Computed values

ZnLiRbS2 (I-4m2) / DFT-r2SCAN / density-of-states mass of conduction electrons 0.28 m0 / NC (300 K) 3.8e+18 cm^-3 / splitting between the lowest and second-lowest conduction bands 1.16 eV / hole eff. mass 1.9 m0 / mdh* 6.2 m0 / VB effective density of states at room temperature 3.9e+20 cm^-3
SrSiP2 (C2/c) / DFT-r2SCAN / density-of-states mass of conduction electrons 0.43 m0 / NC (300 K) 7.1e+18 cm^-3 / splitting between the lowest and second-lowest conduction bands 0.34 eV / hole eff. mass 2.8 m0 / mdh* 5.7 m0 / VB effective density of states at room temperature 3.4e+20 cm^-3